Calculated properties

ordered Mg₀.₄Zn₀.₆Te [I4̄m2] was studied in r2SCAN, where its unit-cell edge length a equals 4.408 Å, its lattice parameter c equals 31.50 Å, its density equals 4.789 g/cm3 and its average nearest-neighbor distance equals 2.688 Å.
Within PBEsol, B2 RhIn (-3% biaxial strain in the (001) plane, other dimensions held) (remark: without LO-TO splitting) is found to have a top zone-centre optical mode of 212 cm⁻¹.
Within r2SCAN, Zr₂TaSi₂ [P4/mbm] is found to have a density of states within about 0.2 eV of the Fermi energy of 0.382 states/eV per atom.
Within PBEsol+D3(BJ), Ca₂CdZn₃Se₆ [P3m1] is found to have a calculated smallest valence-to-conduction band gap at the same k-point of 1.131 eV.